Computed values

With r2SCAN, we obtain for Li8S3O [#221] (+2.25% biaxial strain in the (001) plane, other dimensions held) a harmonic average of the effective mass of holes over crystal directions of 0.833 m_e.
Calculations on GeZr2O6 [C2] (+1% uniaxial strain along [001]) with mBJ (remark: doubtful) yield a harmonic average of the effective mass of holes over crystal directions of 5.115 m_e.
With r2SCAN, we obtain for wolframite-type MgWO4 (+0.8% biaxial strain in the (100) plane) (remark: doubtful) a harmonic average of the effective mass of holes over crystal directions of 3.839 m_e.
With r²SCAN+D3(BJ), we obtain for CrI2 [P21] (+4.5% biaxial strain in the (010) plane, other dimensions held) (remark: doubtful) a harmonic average of the effective mass of holes over crystal directions of 2.361 m_e and an energy difference ΔE with respect to the unstrained lattice of 22.08 meV per atom.
With r2SCAN, we obtain for Al4P3As [Amm2] a harmonic average of the effective mass of holes over crystal directions of 0.330 m_e.
Calculations on LaCu2AlO4 (lanthanum copper aluminum oxide) [#12] (at 10 GPa) with PBEsol (remark: doubtful) yield a harmonic average of the effective mass of holes over crystal directions of 2.370 m_e.
Calculations on SnGeSSe [#26] with LDA yield a harmonic average of the effective mass of holes over crystal directions of 0.307 m_e.
With r2SCAN, we obtain for In2Y3Al3N8 (indium yttrium aluminum nitride) [#8] a harmonic average of the effective mass of holes over crystal directions of 1.637 m_e.
Calculations on ordered In0.5Ga0.5Se [#160] with PBE+D3 yield a harmonic average of the effective mass of holes over crystal directions of 0.124 m_e.
Calculations on KNaPt4Se3S3 [#8] (-0.8% biaxial strain in the (001) plane) with PBE (remark: doubtful) yield a harmonic average of the effective mass of holes over crystal directions of 1.356 m_e.
With PBEsol, we obtain for La2ScYO6 (lanthanum scandium yttrium oxide) [#123] (remark: doubtful) a harmonic average of the effective mass of holes over crystal directions of 0.688 m_e.
With AM05, we obtain for BaSr2Ti3O9 [P-3m1] a harmonic average of the effective mass of holes over crystal directions of 1.109 m_e.
Calculations on In4GaAlP6 (indium gallium aluminum phosphide) [#8] (+3% uniaxial strain along [100], other dimensions held) with rVV10 yield a harmonic average of the effective mass of holes over crystal directions of 0.145 m_e.
With PBE, we obtain for ordered Ba0.8Ca0.2O [#139] (+0.8% biaxial strain in the (100) plane) a harmonic average of the effective mass of holes over crystal directions of 1.098 m_e, an energy difference ΔE with respect to the unstrained lattice of 0.844 meV per atom and an average of the two in-plane principal stresses (tension taken as positive) of 0.926 GPa.
Calculations on PbZnSnSe4 (lead zinc tin selenide) [#82] with r²SCAN+rVV10 yield a harmonic average of the effective mass of holes over crystal directions of 1.212 m_e.
With PBE, we obtain for In2GeSiO7 [Cm] (+3% biaxial strain in the (001) plane, other dimensions held) (remark: doubtful) a harmonic average of the effective mass of holes over crystal directions of 1.576 m_e.
Calculations on Al2O3 (aluminum oxide) [#58] (at 8 GPa) with PBEsol (remark: doubtful) yield a harmonic average of the effective mass of holes over crystal directions of 2.308 m_e.
With PBE, we obtain for ScCu2InO4 [P-3m1] (remark: doubtful) a harmonic average of the effective mass of holes over crystal directions of 2.874 m_e.
With LDA (VWN), we obtain for ZrPtGe (zirconium platinum germanide) [#216] a harmonic average of the effective mass of holes over crystal directions of 0.385 m_e.
With RPBE, we obtain for In2Al2P3As [#160] (-3.6% biaxial strain in the (0001) plane, other dimensions held) a harmonic average of the effective mass of holes over crystal directions of 0.262 m_e.
With r2SCAN, we obtain for ordered Ge0.5Si0.5O2 [#150] (at 6 GPa) a harmonic average of the effective mass of holes over crystal directions of 1.914 m_e.
Calculations on GeSc2SeTe3 [#44] with PBE yield a harmonic average of the effective mass of holes over crystal directions of 0.407 m_e.
With BLYP, we obtain for YScGaN3 (yttrium scandium gallium nitride) [#44] a harmonic average of the effective mass of holes over crystal directions of 0.663 m_e.
With PBE, we obtain for AlB5P6 [#8] (+0.8% uniaxial strain along [100]) a harmonic average of the effective mass of holes over crystal directions of 0.306 m_e, an energy difference ΔE with respect to the unstrained lattice of 0.709 meV per atom and a uniaxial normal stress (compression negative) of 2.237 GPa.
Calculations on monoclinic HfO2 with WC (remark: doubtful) yield a harmonic average of the effective mass of holes over crystal directions of 2.401 m_e.
Calculations on W3MoSe4Te4 [Pm] with rev-vdW-DF2 (remark: doubtful) yield a harmonic average of the effective mass of holes over crystal directions of 1.326 m_e.
Calculations on YInSi2O7 [#5] (-2% uniaxial strain along [001]) with PBE yield a harmonic average of the effective mass of holes over crystal directions of 2.381 m_e, an energy difference ΔE with respect to the unstrained lattice of 2.058 meV per atom and a uniaxial normal stress (compression negative) of -2.397 GPa.
Calculations on LaAgTi2O6 (lanthanum silver titanium oxide) [#123] with PBEsol+U (remark: doubtful) yield a harmonic average of the effective mass of holes over crystal directions of 1.466 m_e.
With PBEsol, we obtain for KBiO2 (potassium bismuth oxide) [#166] a harmonic average of the effective mass of holes over crystal directions of 2.067 m_e.
With PBEsol, we obtain for Pb2SbTaO6 [#38] a harmonic average of the effective mass of holes over crystal directions of 0.483 m_e.
With GLLB-SC, we obtain for ZnCd2WN4 [Pc] (+1.5% biaxial strain in the (001) plane) a harmonic average of the effective mass of holes over crystal directions of 1.450 m_e.
Calculations on Sc5In2N7 (scandium indium nitride) [#12] (-1.5% biaxial strain in the (001) plane) with r2SCAN (remark: doubtful) yield a harmonic average of the effective mass of holes over crystal directions of 0.625 m_e.